First-principles data

1. Si(100)-(2×1), with one H on each dimer atom, etch step (*Si)2(*SiH)Si(OH) + H2O(g) → (*Si)(*SiH)Si(OH)2 + *SiH (H2O breaking the Si-Si back bond), 1.18 nm² cell: transition-state theory on r2SCAN+rVV10 (remark: this method missed its lab check on barriers) log10(r/s⁻¹) for barrier crossing per vacant site from the gas at 1 Torr and 25 °C -16.8, log10(r/s⁻¹) for barrier crossing per vacant site from the gas at 1 Torr and 250 °C -8.9, log10(r/s⁻¹) for barrier crossing per vacant site from the gas at 1 Torr and 600 °C -4.6, log10 of the forward rate constant (s⁻¹) at 25 °C, starting from the adsorbed reactant -14.7, log10 of the forward rate constant (s⁻¹) at 250 °C, starting from the adsorbed reactant -3.7, log10 of the forward rate constant (s⁻¹) at 600 °C, starting from the adsorbed reactant 2.2
2. SiO2(101) (α-cristobalite) with 4.9 F nm⁻², ligand transfer F* + NbCl5 → Cl* + NbFCl4, which hands Cl to a top Si atom (originally bonded to 3 O and 1 F), 1.63 nm² cell: transition-state theory on rev-vdW-DF2//r2SCAN+rVV10 (remark: r2SCAN+rVV10 missed its lab check on barriers; a higher saddle may lie on the way) log10(rate/s⁻¹) per free site, from the gas at 1 Torr and 150 °C -9.4, log10(rate/s⁻¹) per free site, from the gas at 1 Torr and 250 °C -7.6, log10(rate/s⁻¹) per free site, from the gas at 1 Torr and 350 °C -6.4, base-10 logarithm of the forward rate constant in s⁻¹ at 150 °C, with the adsorbed state as the initial state -0.4, base-10 logarithm of the forward rate constant in s⁻¹ at 250 °C, with the adsorbed state as the initial state 1.9, base-10 logarithm of the forward rate constant in s⁻¹ at 350 °C, with the adsorbed state as the initial state 3.5